Calculated properties

Compound; Symmetry; System; measured; Method; Remark; Result
Cr3CsK2Te6; C2/m; spins ferromagnetic; -; mBJ; -; magnetization M 0.75 μB per atom
UIr2Si2; P4/nmm; -; ordered moment 0.1 μB (CaBe2Ge2 type, for U, neutron diffraction); HSE; not the ground state; "DOS within ~0.2 eV of EF 0.325 states/eV per atom; spin polarization P close to the Fermi level -18.80 %; highest spin moment of any atom 2.041 μ_B"